First-principles data

Crystal; Space group; Case; Theory; Remark; Result
AgMnBr4; P2_1/c; -; r2SCAN+rVV10; -; net magnetic moment 0.67 μB per atom
ZrGe2O6; P-31m; -; r2SCAN; -; bulk modulus 236 GPa
K2AgBiCl6; Fm-3m; (111) surface plane; r2SCAN+rVV10; perhaps lowered by a distortion; surface energy 0.21 J/m²
D019 Ti3Ga; -; -; r2SCAN; -; "elongation of the equilibrium shape 1.04; flatness of the equilibrium shape 1; share of the equilibrium shape on its main form of face 50.8 %; mean surface energy of the equilibrium shape 2.09 J/m²; formation energy of a 5 nm particle -0.083 eV per atom; sphericity of the equilibrium shape 0.96"
Cs2SrCl4; I4/mmm; -; r2SCAN; -; "density 2.97 g/cm³; energy above competing phases 16 meV/atom; cohesive energy 3.70 eV/atom"
NaV3O8; P2_1/m; -; HSE06; -; calculated least direct gap 3.37 eV
ordered Mg0.75Zn0.25Cr2F12; P-1; -; r2SCAN+U+rVV10; -; "density 3.45 g/cm³; energy above competing phases 0 meV/atom"
Pd5TlSe; P4/mmm; (001) surface; r2SCAN; -; surface energy 0.80 J/m²
SrMn2F6; Pnma; (201) surface plane; r2SCAN+U; -; surface energy 0.55 J/m²
PtGeS; Pca21; (010) surface; r2SCAN; -; surface energy 0.76 J/m²
CaGd2Ni2Sn7; Cmmm; -; r2SCAN; -; bulk modulus 71 GPa
BaB2S4; Cc; -; HSE06; -; calculated least direct gap 3.69 eV
BaTm2Te4; Pnma; -; HSE06; 4f levels left out; "calculated least direct gap 1.35 eV; calculated band gap with spin-orbit coupling 1.12 eV"
FeHf15N8; Imm2; -; r2SCAN; -; net magnetic moment 0.00 μB per atom
Ca(SCN)2; C2/c; -; r2SCAN+U, scaled to measurement; -; energy of Mn²⁺'s emission from r2SCAN+U 1.78 eV
rocksalt SrTe; Fm-3m; (100) surface plane; r2SCAN+rVV10; -; ionization potential 4.73 eV
BaPt2Al5; Immm; -; r2SCAN; -; net magnetic moment 0.00 μB per atom
ZnInGaO4; C2/m; -; r2SCAN; -; "shear modulus 63 GPa; Young's modulus 168 GPa"
Ca4RuN4; P-1; (221) surface; r2SCAN; -; surface energy 0.79 J/m²
Sc2Zn2Al; Cmmm; (021) surface plane; r2SCAN; -; surface energy 1.44 J/m²
Mg2CdSe3; Cc; neutral Se-site vacancy, Se-rich conditions; r2SCAN+rVV10; -; formation energy 3.44 eV
Lu12Y11AgO24(O2)12; Cm; (10-1) surface; r2SCAN; may be polar; surface energy 1.12 J/m²
Zr3NbC2N2; R-3m; -; r2SCAN; -; formation energy -1.28 eV per atom
Li2ZrWO6; R3; -; r2SCAN; -; volume 10.7 Å³ per atom
Zr2SnC MAX phase; P6_3/mmc; -; r2SCAN+rVV10; -; volume 17.9 Å³ per atom
GaO; Imm2; -; r2SCAN; -; volume 15.3 Å³ per atom
K2Ti4O9; C2/m; -; r2SCAN; -; formation energy -3.12 eV per atom
NaSr3RuO6; R-3c; -; HSE06; -; calculated band gap 2.93 eV
SrNi3; R-3m; -; r2SCAN; -; "shear modulus 39 GPa; Young's modulus 103 GPa"
Y7MnIn8Te16; R-3m; -; HSEsol; -; volume 31.9 Å³ per atom
YSc4Zr; Amm2; -; PBEsol; -; volume 24.5 Å³ per atom
Zn4Cr3Mo(P2O7)4; P1; -; r2SCAN+U; -; formation energy -2.27 eV per atom